{"compound": "Hg2Al3GaSe4", "space_group": "Cm, no. 8", "method": "HSE06 hybrid DFT", "remark": "doubtful: it includes the strain energy of another functional's geometry", "energy of mixing ΔE_mix (reference states: HgGa2Se2 and HgAl2Se2, both in space group C2/m) [meV/atom]": -4.595}